Simulation summary

* MnZn3Zr2 (space group R-3m): r²SCAN DOS near EF (about ±0.4 eV) 0.647 states/eV per atom, maximum local spin moment 3.389 μ_B
* Ca2La4Pd3Pt3 (space group I4/mmm): mBEEF calculated energy gap 0.00 eV
* Na3O4U (space group I4/mmm): TASK calculated energy gap 1.01 eV
* Cd6S7Zn (space group R3m): rev-vdW-DF2 volume per atom 25.1 Å3/atom
* NZr4 (space group Cmmm): GGA-PBEsol (remark: without LO-TO splitting) highest phonon wavenumber at q = 0 (without LO–TO splitting) 525 cm^-1
* GeHf (space group Pnma): DFT-LDA DOS near EF (about ±0.2 eV) 0.224 states/eV per atom
* Ag2BaMgSi (space group I-4m2): HISS DOS near EF (about ±0.2 eV) 0.271 states/eV per atom
* VPb2I6 (space group C2/m): r2SCAN+rVV10 E_f -1.02 eV/atom
* PtTeY2 (space group R3m): DFT-LDA E_f -1.29 eV/atom
* Bi2NaO6Ta (space group R3), +3% biaxial strain in the (10-10) plane, other dimensions held: r²SCAN mean nearest-neighbor separation 2.090 Å, shortest bond length from O to its first coordination sphere 1.910 Å, distance from O to its farthest first-shell neighbor 2.455 Å
* AsRhS (space group Pca21): r²SCAN E_f -0.76 eV/atom
* Ir3InAl2 (space group P4/mmm): GGA-PBEsol ρ0λ within the basal plane 16.34 10⁻¹⁶ Ω m², c-axis resistivity scaling figure of merit (ρ0λ) 10.17 10⁻¹⁶ Ω m², Poisson's ratio (Hill) 0.304, longitudinal wave speed cL in a polycrystal 5.015 km s⁻¹, polycrystalline transverse sound velocity 2.660 km s⁻¹, elastic Debye temperature θD 363.3 K